DFT results

single Ag adatom on clean NiSi(010) (Pnma setting with b as the shortest axis) by transition-state theory on r2SCAN+rVV10 (remark: this method missed its lab check on barriers; the thin slab distorts; the surface is metastable, as it has a lower form) -> rate per path of hopping in the easiest direction (25 °C) 5.9e+07 s⁻¹, rate per path of hopping in the easiest direction (100 °C) 4.8e+08 s⁻¹, rate per path of hopping in the easiest direction (250 °C) 5.2e+09 s⁻¹, rate per path of hopping in the easiest direction (400 °C) 1.9e+10 s⁻¹
gas-phase dissociation GeMe(NH2)3 → Ge(NH2)3 + CH3 by CCSD(T)//ωB97X-D3(BJ) (remark: not checked against measurements) -> bond dissociation energy at 0 K 3.40 eV
gaseous TaOBr2, name: dibromooxotantalum by B2GP-PLYP-D3(BJ)//ωB97X-D3(BJ) (remark: not checked against measurements) -> vertical ionization energy 8.79 eV, adiabatic ionization energy 8.36 eV, vertical electron affinity 1.84 eV, adiabatic electron affinity 1.92 eV, anion vertical detachment energy 1.98 eV
Re_Ti in free-standing monolayer TiS3 by DFT-HSE06 (remark: depends on the cell's size; a hybrid suits the metal reservoir poorly; a lower bound, as the guest's own compounds aren't counted; not checked against measurements) -> formation energy when neutral (Ti-rich, with Re from hcp Re) 4.13 eV, formation energy when neutral (S-rich, with Re from hcp Re) -0.35 eV
amorphous oxide of Ga and Zn in the atomic ratio 5:1, Ga atom (neighbours O at 1.84, 1.85, 1.90 and 2.28 Å; nearest metal Ga at 2.96 Å; 2.5 Å from the defect) with the most spin in its sphere at an O vacancy (charge +1; the missing O was bonded to 2 Ga and 1 Zn; nearest metals Ga at 1.7 Å, Ga at 2.5 Å, Zn at 2.8 Å, Ga at 3.4 Å and Ga at 3.6 Å) by HSE06 on r2SCAN geometries (remark: a learned potential made the glass; it may ionize in a larger cell; this form is never the stable one in HSE06) -> net s spin on the atom (in its PAW sphere) 0.088 electrons, net p spin on the atom (in its PAW sphere) 0.064 electrons, net d spin on the atom (in its PAW sphere) 0.008 electrons
a-Si3N4 surface bearing 4.3 NH2 groups and 4.3 NH groups per nm², TiBr4 adsorbed, 1.16 nm² of surface per supercell by transition-state theory on optB88-vdW//r2SCAN+rVV10 (remark: not checked against measurements; includes a surface proton's move; one patch of a glass that a learned potential made; the slab has a lower form) -> Arrhenius activation energy of molecular desorption (250 °C) 1.61 eV, log10 of the rate constant of molecular desorption in s⁻¹ (150 °C) -1.5, log10 of the rate constant of molecular desorption in s⁻¹ (250 °C) 2.2, log10 of the rate constant of molecular desorption in s⁻¹ (350 °C) 4.7, log10 of the rate constant of molecular desorption in s⁻¹ (450 °C) 6.4
amorphous In-Ga-Zn oxide (In:Ga:Zn = 1:1:4), Zn atom (bonded to 5 O at 1.92 to 2.27 Å), defect-free, quenched sample 3 by LAK on r2SCAN geometries (remark: such values missed their lab check; a learned potential made the glass) -> quadrupole coupling C_Q of ⁶⁷Zn -16.9 MHz
gaseous GaBr2 by PBE0-D3(BJ) -> dipole moment 1.49 D, HOMO energy -6.88 eV, calculated HOMO-LUMO gap 2.73 eV, zero-point energy 3.8 kJ/mol, standard entropy at 298 K 324 J/(mol K), harmonic wavenumber of the strongest infrared band 308 cm-1
a free-standing (0001) film of 10 cation layers cut from wurtzite (P63mc) GaN, 2×2 cell, with 3 × (OH⁻ added on the positive face and H⁺ added on the negative face) per 35 Å² cell by r2SCAN+rVV10 (remark: not checked against measurements) -> change from the bulk in the spacing between cation layers 7 and 8 (counted from the polarization's positive face) -0.1 %, change from the bulk in the spacing between cation layers 8 and 9 (counted from the polarization's positive face) -0.1 %, change from the bulk in the spacing between cation layers 9 and 10 (counted from the polarization's positive face) 0.2 %
SiIN(C(CH3)(NCH3))(CH3) adsorbed on Si-terminated MnP-type RhSi(011) (axes b < a < c) by r2SCAN+rVV10//rev-vdW-DF2 (remark: the same calculation in rev-vdW-DF2 missed its lab check) -> formation energy (against CH4(g), NH3(g), SiH4(g), HI(g) and H2(g)) 0.88 eV
reaction PBr3(g) → PBr2(g) + Br(g) by CCSD(T)//ωB97X-D3(BJ) (remark: not checked against measurements) -> bond dissociation energy at 0 K 2.51 eV
diamond cubic Si, vanadium in an interstitial position, charge state +2, 3 unpaired electrons, free-carrier scattering neglected, defect concentration 1 × 10²⁰ cm⁻³ by r2SCAN + T-matrix and Boltzmann transport (remark: this method missed its lab check on dopants that give free carriers; leaves out scattering by the defect's spin or reorientation) -> mean phonon-defect scattering rate (1 THz) 0.10 ns⁻¹, mean phonon-defect scattering rate (1.5 THz) 0.60 ns⁻¹, mean phonon-defect scattering rate (2 THz) 2.2 ns⁻¹, mean phonon-defect scattering rate (3 THz) 16 ns⁻¹, mean phonon-defect scattering rate (4 THz) 53 ns⁻¹, mean phonon-defect scattering rate (6 THz) 110 ns⁻¹